Computed values

Task: estimate the binary-encounter-Bethe (BEB) theory on G0W0 levels//ωB97X-D3(BJ) result for gaseous ReO3(OMe) (name: methoxotrioxorhenium) (remark: not checked against measurements).
Answer: total electron-impact ionization cross section at 12 eV 0.00771 Å², total electron-impact ionization cross section at 15 eV 0.866 Å², total electron-impact ionization cross section at 20 eV 3.41 Å², total electron-impact ionization cross section at 30 eV 7.53 Å², total electron-impact ionization cross section at 50 eV 11.6 Å² and total electron-impact ionization cross section at 70 eV 12.9 Å²

Task: estimate the binary-encounter-Bethe (BEB) theory on G0W0 levels//ωB97X-D3(BJ) result for gaseous ZnHCl (name: chlorohydridozinc) (remark: not checked against measurements).
Answer: total electron-impact ionization cross section at 12 eV 0.0674 Å², total electron-impact ionization cross section at 15 eV 1.05 Å², total electron-impact ionization cross section at 20 eV 2.60 Å², total electron-impact ionization cross section at 30 eV 4.74 Å², total electron-impact ionization cross section at 50 eV 6.44 Å² and total electron-impact ionization cross section at 70 eV 6.82 Å²

Q: What does binary-encounter-Bethe (BEB) theory on G0W0 levels//ωB97X-D3(BJ) give for gaseous ZrH3(SH) (name: trihydrido(sulfanyl)zirconium) (remark: not checked against measurements)?
A: The total electron-impact ionization cross section at 12 eV is 0.618 Å², the total electron-impact ionization cross section at 15 eV is 2.64 Å², the total electron-impact ionization cross section at 20 eV is 5.49 Å², the total electron-impact ionization cross section at 30 eV is 8.67 Å², the total electron-impact ionization cross section at 50 eV is 10.6 Å² and the total electron-impact ionization cross section at 70 eV is 10.7 Å².

Task: estimate the binary-encounter-Bethe (BEB) theory on G0W0 levels//ωB97X-D3(BJ) result for gaseous InF3(thf) (name: trifluoro(tetrahydrofuran)indium) (remark: not checked against measurements).
Answer: total electron-impact ionization cross section at 12 eV 0.00484 Å², total electron-impact ionization cross section at 15 eV 0.866 Å², total electron-impact ionization cross section at 20 eV 4.20 Å², total electron-impact ionization cross section at 30 eV 10.1 Å², total electron-impact ionization cross section at 50 eV 16.2 Å² and total electron-impact ionization cross section at 70 eV 18.3 Å²

Task: estimate the binary-encounter-Bethe (BEB) theory on G0W0 levels//ωB97X-D3(BJ) result for gaseous TeOF2 (name: difluorooxotellurium) (remark: not checked against measurements).
Answer: total electron-impact ionization cross section at 12 eV 0.0220 Å², total electron-impact ionization cross section at 15 eV 0.491 Å², total electron-impact ionization cross section at 20 eV 1.86 Å², total electron-impact ionization cross section at 30 eV 4.26 Å², total electron-impact ionization cross section at 50 eV 6.67 Å² and total electron-impact ionization cross section at 70 eV 7.54 Å²

Task: estimate the binary-encounter-Bethe (BEB) theory on G0W0 levels//ωB97X-D3(BJ) result for gaseous SiCl2(NH2)2 (name: diaminodichlorosilane) (remark: not checked against measurements).
Answer: total electron-impact ionization cross section at 12 eV 0.305 Å², total electron-impact ionization cross section at 15 eV 2.07 Å², total electron-impact ionization cross section at 20 eV 5.50 Å², total electron-impact ionization cross section at 30 eV 10.4 Å², total electron-impact ionization cross section at 50 eV 14.3 Å² and total electron-impact ionization cross section at 70 eV 15.0 Å²

Task: estimate the binary-encounter-Bethe (BEB) theory on Hartree-Fock orbitals with an ωB97M-V threshold result for gaseous CoHCl2 (name: dichlorohydridocobalt) (remark: not checked against measurements).
Answer: total electron-impact ionization cross section at 12 eV 0.0762 Å²

Task: estimate the binary-encounter-Bethe (BEB) theory on Hartree-Fock orbitals with an ωB97M-V threshold result for gaseous Zn(O2CH)2 (name: bis(formato)zinc) (remark: not checked against measurements).
Answer: total electron-impact ionization cross section at 12 eV 0.0510 Å²